Computed values

Crystal, Case, Functional, Remark, Result
α-cristobalite SiO2(101) with 4.9 ≡Si-OH per nm² (one OH per surface Si bearing it), "etch step (*NH)3SiF + H2O(g) → (*NH)2SiF(OH) + *NH2 (H2O breaking the Si-N back bond; NH in place of three of the site's O neighbours), 1.63 nm^2 surface supercell", transition-state theory on r²SCAN+rVV10, this method missed its lab check on barriers, "log10 of the reaction rate per free site (s⁻¹) from the gas at 1 Torr and 250 °C -5.8; log10 of the reaction rate per free site (s⁻¹) from the gas at 1 Torr and 600 °C -2.8; log10 of the unimolecular rate constant in s⁻¹ at 25 °C, adsorbed state to transition state -11.7; log10 of the unimolecular rate constant in s⁻¹ at 250 °C, adsorbed state to transition state -1.6; log10 of the unimolecular rate constant in s⁻¹ at 600 °C, adsorbed state to transition state 3.8"
H-covered Si(001)-2×1, "reaction GaCl3(g) + H* → GaCl2* + HCl(g) (exchange with a surface group; the two bonds swap partners) at a surface Si atom, periodic surface cell, 2.36 nm²", transition-state theory on ωB97M-V//r²SCAN+rVV10, not checked against measurements, log10 of the reaction rate per free site in s⁻¹ from the gas at 1 Torr and 400 °C -4.1; log10 of the reaction rate per free site in s⁻¹ from the gas at 1 Torr and 600 °C -2.6; log10 of the reaction rate per free site in s⁻¹ from the gas at 1 Torr and 800 °C -1.6; log10 of the reaction rate per free site in s⁻¹ from the gas at 1 Torr and 1000 °C -0.8; log10 of the rate coefficient in s⁻¹ for crossing the barrier out of the adsorbed state at 400 °C 2.4; log10 of the rate coefficient in s⁻¹ for crossing the barrier out of the adsorbed state at 600 °C 4.8
otherwise H-terminated Si(001)-(2×1), "reaction AsH3(g) → AsH2* + H* (dissociative adsorption; AsH2 goes to the Si atom and H to the Ge atom) at the two atoms of one dimer (bare Si and bare Ge), periodic surface cell, 2.36 nm²", transition-state theory on r²SCAN+rVV10, this method missed its lab check on barriers, log10 of the reaction rate per free site in s⁻¹ from the gas at 1 Torr and 400 °C 4.4; log10 of the reaction rate per free site in s⁻¹ from the gas at 1 Torr and 600 °C 4.0; log10 of the reaction rate per free site in s⁻¹ from the gas at 1 Torr and 800 °C 3.8; log10 of the reaction rate per free site in s⁻¹ from the gas at 1 Torr and 1000 °C 3.6; log10 of the rate coefficient in s⁻¹ for crossing the barrier out of the adsorbed state at 400 °C 8.8; log10 of the rate coefficient in s⁻¹ for crossing the barrier out of the adsorbed state at 600 °C 9.7